Calculated properties

Formula  System  Method  Remark  Result
O vacancy near the interface of nitrided SiO2 on 4H-SiC(11-20)  5.3 Å into the amorphous SiO2 from interface 1, at a site bonded to 2 Si  HSE06  one site in one model  total spin moment in charge state +1 1 μB; minimum Si–Si distance across the vacancy (q = +1) 4.08 Å; largest local magnetic moment by Hirshfeld analysis, on Si, charge state +1 0.71 μB
Si–O bond cleavage in Si(OSiH3)(OH)2-OSiH3 (a cluster model of SiO2) by H3PO4 in aqueous solution  no further explicit waters, etchant at 1 mol/L, associative path  ωB97M-V/SMD//B3LYP-D4  this method missed its lab check  gas-phase electronic contribution to ΔG‡ at 25 °C -19.4 kJ mol⁻¹; continuum solvation component of the Gibbs free energy barrier at 25 °C 33.6 kJ mol⁻¹; ZPE part of the Gibbs barrier (25 °C) 5.3 kJ mol⁻¹; ΔH‡_thermal (25 °C, excl. ZPE) -4.4 kJ mol⁻¹; entropic barrier −TΔS‡ at 25 °C 63.3 kJ mol⁻¹
the reaction 2 NiCp(NO)(g) + 5/2 [AlH(CH3)2]2(g) → Ni2Al3(s) + 2 AlCp(g) + 2 CO(g) + 3/2 H2(g) + N2(g) + 8 CH4(g)  -  rev-vdW-DF2  this method missed its lab check, putting depositions too far uphill  ΔE_el for the reaction -5.96 eV; free energy change of the reaction at 200 °C, 1 bar of each gas -11.63 eV; free energy change of the reaction at 300 °C, 1 bar of each gas -12.77 eV; free energy change of the reaction at 400 °C, 1 bar of each gas -13.88 eV
amorphous oxide of In and Zn in the atomic ratio 1:1  O atom (bonded to 2 In and 1 Zn; 1.81 Å from the defect) at interstitial H (charge +1; as a hydroxyl; nearest metals In at 2.6 Å, In at 2.7 Å, In at 2.8 Å, Zn at 3.0 Å and In at 3.1 Å)  HSE06 on r²SCAN geometries  such values missed their lab check; a learned potential made the glass  C_Q(¹⁷O) 3.94 MHz
α-Al2O3  Zr-Zr pair (Zr_Al–Zr_Al), charge +1, spin 1/2, about D3 symmetry, nucleus: O with 4 Al at 1.81 to 1.98 Å, 4.49 Å from the atom with the most spin, mean of 6 alike  r²SCAN on HSE06 geometries  in a test radical the isotropic part was over 25% off the all-electron value  isotropic hyperfine parameter a for ¹⁷O -1.01 MHz; anisotropic ¹⁷O hyperfine coupling constant b (A∥ = a + 2b) -0.27 MHz
ZnEt2 adsorbed on diamond(111), with one H on each top C atom  coverage 1.14 per nm², intact  rev-vdW-DF2//r²SCAN+rVV10  not checked against measurements  adsorbate binding energy E_b (more negative = stronger binding) -0.41 eV
additional niobium atom in the amorphous W2C matrix  relaxed from the largest voids, mean over sites  RPBE on r²SCAN geometries  the same calculation in r2SCAN missed its lab check; a learned potential made the glass; some hops end in hardly any well; an estimate, as the glass settled further at some sites; single hops understate the barrier to diffusion  saddle-point solution energy of the lowest-barrier hop vs. bulk Nb 2.88 eV
SiCl3N(C(CH3)(NCH(CH3)2))(CH(CH3)2) adsorbed on Ni/Si-terminated NiSi(010) (axes b < a < c)  -  rev-vdW-DF2  this method missed its lab check; a lower, chelated state may have been missed  adsorption energy ΔE_ads (exothermic negative) -1.31 eV; formation energy relative to CH4(g), NH3(g), SiH4(g), HCl(g) and H2(g) 2.41 eV
amorphous In-Ga-Zn oxide (In:Ga:Zn = 5:1:6)  O atom (bonded to 1 In and 3 Zn at 1.94 to 2.14 Å), defect-free, quenched sample 6  HSE06 on r²SCAN geometries  such values missed their lab check; a learned potential made the glass; the sign means little, as η is near 1  C_Q(¹⁷O) 1.33 MHz
amorphous mixed oxide of indium, gallium and zinc in the atomic proportions 1:3:2  O atom (bonded to 1 In and 2 Ga; to 1 In, 2 Ga and 1 Zn without the defect; 2.48 Å from the defect) at an O vacancy holding one H (charge -1; as H on metal; the missing O was bonded to 2 Ga and 2 Zn; nearest metals Ga at 1.8 Å, Zn at 2.2 Å, Ga at 2.4 Å, Zn at 3.3 Å and Ga at 3.6 Å)  LAK on r²SCAN geometries  such values missed their lab check; a learned potential made the glass; metals trap two of the electrons, and in HSE06 such forms are almost never as stable as charge +1  C_Q(¹⁷O) 4.64 MHz
monoclinic Ga2O3  In-Si pair (In_Ga–Si_Ga), charge +1, at a 6-fold site of Ga and a 4-fold site of Ga, C1 symmetry, local vibrational mode: the 3rd highest of 4, mainly a stretch of O-Si  r2SCAN  -  modal KE fraction (O neighbour, 1.65 Å from defect Si) 0.38; KE(defect Si)/KE(mode) 0.32; modal KE fraction (O neighbour, 1.64 Å from defect Si) 0.08; modal KE fraction (O neighbour, 1.66 Å from defect Si) 0.07
the reaction AlH3(N(CH3)3)* → AlH2(N(CH3)3)* + H* on Al/Cu-terminated θ-CuAl2(101)  -  optB88-vdW//rev-vdW-DF2  the same calculation in rev-vdW-DF2 missed its lab check; a bond is so stretched that an adsorbate may be little more than its pieces; the path may not begin at the reactant's pose; it probably has a faster way to split  forward activation barrier from the adsorbed reactant 0.27 eV
the gas-phase oxidative addition MoI4 + H2O → MoH(OH)I4  -  PW6B95-D3(BJ) on a saddle from the learned potential OrbMol-v2  not checked against measurements; DFT didn't confirm this saddle  E_el(TS) − ΣE_el(isolated reactants) for the singlet path 197.7 kJ mol⁻¹
aqueous [Ce(C2H6O2)(H2O)6]³⁺  distorted square antiprismatic, doublet, ligand bound by 2 alcohol OH, protonated at coordinated alcohol O ×2; ligand, in any protonation state: ethylene glycol  ωB97M-V/SMD//B3LYP-D4 with no outer waters  -  lowest Wiberg bond order from Ce to the ligand's alcohol OH 0.29; highest Wiberg bond order from Ce to the ligand's alcohol OH 0.31; smallest Wiberg bond order among the Ce–OH2 bonds 0.31; greatest Ce–O_w Wiberg index among the water ligands 0.33
CO on Se's site in free-standing monolayer 1T-PtSe2  -  HSE06  -  stable charge state at midgap Fermi level 0.00 e; maximum stable charge state 1 e; lowest stable charge state -1 e
CH2CHCH2/RhSi(011) (MnP-type, b < a < c setting, Si-terminated) with 10.1 Si/nm² preadsorbed  1.58 nm² cell  rev-vdW-DF2  the surface itself rearranges; an adsorbed state may be short-lived; the search may have missed a lower arrangement of the layer  net charge of the adsorbed species by Bader analysis -1.87 e; ΔΦ (after minus before adsorption) -0.26 eV; highest adsorbate normal-mode frequency (harmonic approximation) 2940 cm-1
the aqueous cleavage of the B-N bond of B(OH)2-NHBH2 (a cluster model of boron nitride) by water  3 further explicit waters, in pure water, an alternative to the lowest path found, associative path  DLPNO-CCSD(T)/CBS//B3LYP-D4 plus ωB97M-V/SMD solvation  this method missed its lab check; a structure keeps a stray imaginary mode  effective activation Gibbs energy at 25 °C (maximum rise above the lowest preceding minimum, reactants included) 113.5 kJ mol⁻¹
ferroelectric orthorhombic HfO2  C-Si pair (C_O–Si_Hf), charge +1, at a 4-fold site of O, C1 symmetry, local vibrational mode: the 3rd highest of 4  RPBE at r²SCAN's lattice  its lab check passed, but had no case like this  ω_harm 832 cm-1
wurtzite GaN  Re-for-Ga substitution (Re_Ga), charge +2, 2 unpaired electrons, no free-carrier scattering, 1e20 defects/cm³, averaged over directions  r²SCAN + T-matrix and Boltzmann transport  this method missed its lab check on dopants that give free carriers; the defect's scattering is probably a little low; leaves out scattering by the defect's spin or reorientation  lattice thermal conductivity κ_L at 300 K including only the force-constant perturbation of the defect 156 W m-1 K-1
supported Ru cluster (5 atoms) on clean TiO2(110) in the rutile structure  lowest form found, unreacted with the surface  r²SCAN+rVV10  this method missed its lab check; the intact adatom is only metastable; depends on the slab's thickness  cluster binding energy per atom vs. separated adatoms on the surface (positive = bound) 1.67 eV; ΔE for detaching one adatom to infinite separation on the surface 2.47 eV
O diffusion along the Σ5(310)[001] symmetric tilt GB in bcc W  -  PBEsol  the same calculation in r2SCAN missed its lab check  segregation energy, E_seg, with respect to the most stable bulk site in W (negative for attraction) -2.66 eV
a free-standing (0001) film of 7 cation layers cut from wurtzite (P63mc) GaN  2×2 cell, with 3 × (OH⁻ added on the positive face and H⁺ added on the negative face), doped with 1 Sc for Ga per 35 Å² cell, dopants in the middle layers  r²SCAN on r²SCAN+rVV10 geometries  not checked against measurements; sensitive to the arrangement of H; its sign can depend on which middle layer the dopants took  change in vacuum-level discontinuity on dopant incorporation (surface with positive polarization charge minus surface with negative polarization charge) -0.02 eV
surface reaction N(CH3)2(a) → CH3NCH2(a) + H(a) on the Al termination of Al3Ta(110) in the presence of 17.2 preadsorbed Al atoms per nm²  1.4 nm² cell  optB88-vdW//rev-vdW-DF2  not checked against measurements; the surface itself rearranges  reaction energy for separately adsorbed reactants and products 0.70 eV
hydroxylated bixbyite In2O3(111), with 3.4 bridging OH per nm²  reaction O-H* + O-InMe(dmp)* → (O)2In(dmp)* + CH4 (later ligand exchange; following O-H* + InMe2(dmp) → O-InMe(dmp)* + CH4; the grafted In is bonded to one O and one OH of the surface; dmp = 3-dimethylaminopropyl), 1.78 nm² cell  transition-state theory on rev-vdW-DF2//r²SCAN+rVV10  r2SCAN+rVV10 missed its lab check on barriers; a lower path may exist; may be largely strain  lg(k/s⁻¹) at 100 °C -6.5; lg(k/s⁻¹) at 200 °C -2.2; lg(k/s⁻¹) at 300 °C 0.6; lg(k/s⁻¹) at 400 °C 2.6
single antimony adatom at an A-type step, with its square microfacet, on Au(111)  -  transition-state theory on PBEsol with r²SCAN+rVV10's prefactor  the same calculation in r2SCAN+rVV10 missed its lab check on barriers; the prefactor is assumed, and may be tenfold off; only a scale, as the barrier is under 3 kT  interlayer mass-transport rate per path, exchange mechanism, downward, at 100 °C 1.9e+11 s⁻¹; interlayer mass-transport rate per path, exchange mechanism, downward, at 250 °C 3.9e+11 s⁻¹; interlayer mass-transport rate per path, exchange mechanism, downward, at 400 °C 5.9e+11 s⁻¹
surface reaction SiH3Cl_ad → SiH2Cl_ad + H_ad on Si-terminated WSi2(112) (tetragonal phase) in the presence of 12.9 coadsorbed O per nm²  1.24 nm² cell  RPBE//rev-vdW-DF2  not checked against measurements; the surface itself rearranges; it may split as it lands; may include a further rebuilding of the surface  reaction energy for separately adsorbed reactants and products 0.04 eV
ZrO2(-111) (monoclinic, fluorinated surface, 18.0 F/nm²)  reaction Zr(CH3CN)2* + 4 F* → Zr vacancy + ZrF4(CH3CN)2(g) at a top Zr atom (originally bonded to 6 F; already out on the surface, 6.4 Å from its lattice site), in a rebuilt form of the surface, 1.33 nm² cell  ωB97M-V//r²SCAN+rVV10  not checked against measurements; a state may be metastable; includes a rearrangement of the surface; the surface has many rebuilt forms, and lower ones may exist; the surface is metastable, as it has a lower form  desorption energy (E_des) of the etch product 4.27 eV
an extra Cl atom in amorphous Ru80P20  in one cell, at the highest saddle of the easiest endless path, with nearby atoms Ru 2.18, Ru 2.22, Ru 2.23, Ru 2.28, Ru 2.54, Ru 2.71 Å away  r2SCAN  a learned potential made the glass; no mode is imaginary here, as the unstable one also moves the host  ω_min of the three Cl vibrational modes in the frozen-host approximation 248 cm-1; second-highest of the three vibrational frequencies of Cl in the frozen host 366 cm-1; Cl vibrational frequency (frozen host, highest of three modes) 407 cm-1
adsorbate-free Cu(110) surface  ordered monolayer of the carboxylic acid C13H26O2 (R-COOH → RCOO* + ½ H2, R = dodecyl)  optB88-vdW on rev-vdW-DF2 geometries  this kind of calculation missed its lab check  surface coverage that minimizes the energy per molecule (out of 3.72, 4.46 and 5.58) 4.46 molecules/nm²
amorphous SiO2 with 4.1 OH per nm²  band of the Mo-Cl stretch of Cl bonded to Mo (one mode per cell) at the reacting site before the step O-H* + (O)2MoCl3* → (O)3MoCl2* + HCl (earlier: MoCl5 binds at O-H and loses Cl as HCl, then the grafted group loses Cl as HCl to another O-H), 1.5 nm² cell  rev-vdW-DF2  not checked against measurements; one small patch, and a learned potential made the glass; less sure, as it couples to atoms that were held  infrared band strength per cell for out-of-plane polarisation 39 km/mol
hydrogen interstitial (H_i) in a-InGaZnO4 quenched at a rate of 270 K/ps  168-atom sample no. 6  r²SCAN + transition-state theory  a learned potential made the glass; the activation energy is too high, to judge by measurements  log10 defect diffusivity (cm²/s), 100 °C, E_F at conduction band minimum, trapping at q = -1 -19.1
dangling bond on a germanium atom with two Ge and one O nearest neighbors, in the vicinity of the HfO2/Ge(001) interface  0.4 Å into the Ge from interface 2, the lower (001) face of Ge against HfO2, total charge 0, reaction: Ge• + HF → Ge-F + H  RPBE  one path at one site in one model; may include a change elsewhere in the stack; not checked against measurements  ΔE of reaction, isolated reactants to isolated products 2.07 eV